First-principles data

At the r2SCAN + SOC level, VFeRuAl (space group F-43m, cubic) (remark: The undoped crystal's own electrons and holes change the coefficient by 10 μV/K or more up to 10²⁰ per cm³ at 300 K, up to 10²¹ at 600 K and up to 10²¹ at 900 K, and the second set's often at heavier doping and lower temperature too. Those values, of which some even have their sign reversed, hang on the overlap, and on giving electrons and holes the same relaxation time. HSE06 gives these bands a gap of 0.71 eV) shows a undoped Seebeck coefficient with scattering by density of states (300 K) of -27 μV/K, a undoped Seebeck coefficient with scattering by density of states (600 K) of -36 μV/K and a undoped Seebeck coefficient with scattering by density of states (900 K) of -36 μV/K.

At the r2SCAN level, Mg6GeO8 (space group Fm-3m) shows a static permittivity of 8.7.

According to r2SCAN, CaAs2O6 (space group P-31m) (at 300 K) has a cubic forces at classical thermal displacements percent of harmonic of 11, a four phonon percent of heat carrying phonons scattering of 4 and a tunnelling percent of conductivity of 2.

According to HSE06 + SOC, hole transport in C3H4LiN7O (space group P-1, triclinic) has a Seebeck coefficient at 900 K (doping 1e+18 per cm³) of 781 μV/K, a Seebeck coefficient at 900 K (doping 1e+19 per cm³) of 582 μV/K, a Seebeck coefficient at 900 K (doping 1e+20 per cm³) of 383 μV/K and a Seebeck coefficient at 900 K (doping 1e+21 per cm³) of 178 μV/K.